{"compound": "Li3AgBr3I", "space_group": "Cm", "method": "PBEsol", "mean atomic volume [Å^3/atom]": 27.0}
{"compound": "ScBS3", "space_group": "C2/m", "method": "B3LYP+SOC", "computed lowest direct bandgap [eV]": 2.764}